Simulation summary

r2SCAN+rVV10 predicts that the reaction Si2H6(g) → Si2H5* + H* (dissociative adsorption) at the two atoms of one dimer (bare Si and bare Si) on clean Si(001)-(2×1) surface, ε_xx = ε_yy = −3.0% (in-plane supercell area 2.22 nm²) has a product-state bond length of the newly formed Si–Si bond of 2.34 Å and a H–Si distance for the bond formed in the reaction, in the product of 1.49 Å.

r2SCAN+rVV10 gives the reaction Si2H6(g) → SiH3* + SiH3* (dissociative adsorption) at the two atoms of one dimer (bare Si and bare Si) on H-precovered Si(001)-(2×1), reaction site excepted, with one C atom as the nearest non-bonded top-layer neighbour of like type (in-plane supercell area 2.36 nm²) a final-state Si–Si bond length for the shorter of the two newly formed bonds of 2.34 Å and a newly formed Si–Si bond length in the product (longer of two) of 2.35 Å.

r2SCAN+rVV10 predicts that the reaction Si2H6(g) → SiH3* + SiH3* (dissociative adsorption) at the two atoms of one dimer (bare Si and bare Si) on otherwise H-covered Si0.75Ge0.25(001)-2×1 (2.41 nm² cell) (remark: one random arrangement of the alloy) has a final-state Si–Si bond length for the shorter of the two newly formed bonds of 2.34 Å and a newly formed Si–Si bond length in the product (longer of two) of 2.34 Å.

r2SCAN+rVV10 gives the reaction SiHCl3(g) → SiHCl2* + Cl* (dissociative adsorption) at the two atoms of one dimer (bare Si and bare Si) on H-passivated Si0.5Ge0.5(001)-2×1, except at the reaction site (in-plane supercell area 2.46 nm²) (remark: one random arrangement of the alloy) a product-state bond length of the newly formed Si–Si bond of 2.33 Å and a Cl–Si distance for the bond formed in the reaction, in the product of 2.08 Å.